Simulation summary

quaternary Heusler MnFeCoGa (F-43m), 1 + 1 superlattice; LAK; average volume per atom 13 A^3/atom
rhombohedral NbSeS (No. 160), (1,1) superlattice; LDA; average volume per atom 19 A^3/atom
cubic YLa3O (No. 221); r2SCAN; average volume per atom 28 A^3/atom
tetragonal Fe4Ti2SiGe (No. 123), (3,3) superlattice; HSE06; average volume per atom 11 A^3/atom